CCH2CH2CH(O)CHC* dissociation to CCH2CHCH(O)CHC* + H* at the (0001) surface of ruthenium was studied in RPBE//rev-vdW-DF2, where its activation barrier relative to the adsorbed reactant equals 1.15 eV.

the elementary step cyclo[CH(SiI)CHCHCHCH]_ads → cyclo[CH(Si)CHCHCHCH]_ads + I_ads at the Si-terminated NiSi2(111) surface was studied in optB88-vdW//rev-vdW-DF2 (remark: the same calculation in rev-vdW-DF2 missed its lab check), where its activation barrier relative to the adsorbed reactant equals 0.15 eV.

the reaction NH2N* → NHN* + H* on Rh(211) was studied in r2SCAN+rVV10//rev-vdW-DF2 (remark: the same calculation in rev-vdW-DF2 missed its lab check; the slab's lower magnetic state isn't used), where its activation barrier relative to the adsorbed reactant equals 0.59 eV.

the reaction CCCCC* → CCC* + C2* on Al/Ni-terminated NiAl(110) was studied in rev-vdW-DF2 (remark: this method missed its lab check), where its activation barrier relative to the adsorbed reactant equals 1.31 eV.